First-principles data

Compound; Symmetry; Case; Functional; Remark; Result
cubic C (carbon); Fd-3m, #227; substitutional vanadium impurity, uncharged, spin magnetic moment 1 μB; r2SCAN + T-matrix and Boltzmann transport; "this method missed its lab check; leaves out scattering by the defect's spin or reorientation; rough, as its electronic state depends on the k-points"; "defect density required to reduce the lattice thermal conductivity by 10% at room temperature 1.2e+18 cm⁻³; defect density required to reduce the lattice thermal conductivity by 50% at room temperature 1.7e+19 cm⁻³"
beta-silicon nitride; P63/m, #176; Zr-for-Si substitution, neutral defect, directionally averaged; r2SCAN + T-matrix and Boltzmann transport; "this method missed its lab check; may not be converged in the phonon mesh; this method makes the pure crystal's conductivity far too high; a defect's relative effect may be much too large"; "defect density required to reduce the lattice thermal conductivity by 10% at room temperature 2.2e+18 cm⁻³; defect density required to reduce the lattice thermal conductivity by 50% at room temperature 3.5e+19 cm⁻³"
rock-salt magnesia; -; Ga-for-Mg substitution, charge state +1, free-carrier scattering neglected; HSE06 (partly with r2SCAN force constants) + T-matrix and Boltzmann transport; "the same calculation in r2SCAN missed its lab check on dopants that give free carriers; the defect's scattering is probably a little low"; "defect density required to reduce the lattice thermal conductivity by 10% at room temperature 4.5e+19 cm⁻³; defect density required to reduce the lattice thermal conductivity by 50% at room temperature 7.9e+20 cm⁻³"
c-boron nitride; -; Cu at an interstitial site, charge state -1, free-carrier scattering neglected; r2SCAN + T-matrix and Boltzmann transport; "this method missed its lab check on dopants that give free carriers; the defect's scattering is probably a little low"; "defect density required to reduce the lattice thermal conductivity by 10% at room temperature 1.9e+18 cm⁻³; defect density required to reduce the lattice thermal conductivity by 50% at room temperature 3.2e+19 cm⁻³"
zinc-blende InP; F-43m; I on P's site, charge +2, no free-carrier scattering; r2SCAN + T-matrix and Boltzmann transport; "this method missed its lab check on dopants that give free carriers; the defect's scattering is probably a little low"; "defect density required to reduce the lattice thermal conductivity by 10% at room temperature 8.2e+17 cm⁻³; defect density required to reduce the lattice thermal conductivity by 50% at room temperature 1.8e+19 cm⁻³"
corundum-type gallium(III) oxide; -; Fe at an interstitial site, isotropic average, +2 charge state, 4 unpaired spins, electron-phonon scattering not included; PBEsol (partly with r2SCAN force constants) + T-matrix and Boltzmann transport; "the same calculation in r2SCAN missed its lab check on dopants that give free carriers; the defect's scattering is probably a little low; leaves out scattering by the defect's spin or reorientation"; "defect density required to reduce the lattice thermal conductivity by 10% at room temperature 2.8e+19 cm⁻³; defect density required to reduce the lattice thermal conductivity by 50% at room temperature 5e+20 cm⁻³"
bixbyite indium(III) oxide; -; Ge-for-In substitution, In position of site symmetry S6, defect charge +1, electron-phonon scattering not included; PBEsol (partly with r2SCAN force constants) + T-matrix and Boltzmann transport; "the same calculation in r2SCAN missed its lab check on dopants that give free carriers; the defect's scattering is probably a little low"; defect density required to reduce the lattice thermal conductivity by 10% at room temperature 2.5e+20 cm⁻³
cubic boron arsenide; F-43m, #216; Li at an interstitial site, charge state +1, free-carrier scattering neglected; PBEsol (partly with r2SCAN force constants) + T-matrix and Boltzmann transport; the same calculation in r2SCAN missed its lab check on dopants that give free carriers; "defect density required to reduce the lattice thermal conductivity by 10% at room temperature 1.8e+18 cm⁻³; defect density required to reduce the lattice thermal conductivity by 50% at room temperature 2.1e+19 cm⁻³"
rhombohedral ZnInGaO4 (indium gallium zinc oxide); R3m, #160; S-for-O substitution, ordered configuration, O site (1 Ga, 3 Zn neighbors), charge state q = 0, isotropic average; r2SCAN + T-matrix and Boltzmann transport; "this method missed its lab check; the real, disordered material conducts heat much less well"; defect density required to reduce the lattice thermal conductivity by 10% at room temperature 7.3e+19 cm⁻³
monoclinic hafnia; -; As-for-Hf substitution, q = -1, without phonon-carrier scattering, orientational average; r2SCAN + T-matrix and Boltzmann transport; "this method missed its lab check on dopants that give free carriers; the defect's scattering is probably a little low; the host's anharmonic force constants fit less well than usual"; defect density required to reduce the lattice thermal conductivity by 10% at room temperature 9.4e+19 cm⁻³
3C-silicon carbide; -; vanadium-for-C substitution, charge state +3, V relaxed off-center, resembling an interstitial–vacancy pair, free-carrier scattering neglected; PBEsol (partly with r2SCAN force constants) + T-matrix and Boltzmann transport; "the same calculation in r2SCAN missed its lab check on dopants that give free carriers; the defect's scattering is probably a little low; may not be converged in the phonon mesh"; "defect density required to reduce the lattice thermal conductivity by 10% at room temperature 1.8e+18 cm⁻³; defect density required to reduce the lattice thermal conductivity by 50% at room temperature 2.9e+19 cm⁻³"
wurtzite GaN; P63mc; interstitial F, charge -1, no free-carrier scattering, averaged over directions; HSE06 (partly with r2SCAN force constants) + T-matrix and Boltzmann transport; "the same calculation in r2SCAN missed its lab check on dopants that give free carriers; the defect's scattering is probably a little low"; "defect density required to reduce the lattice thermal conductivity by 10% at room temperature 2.1e+19 cm⁻³; defect density required to reduce the lattice thermal conductivity by 50% at room temperature 2.9e+20 cm⁻³"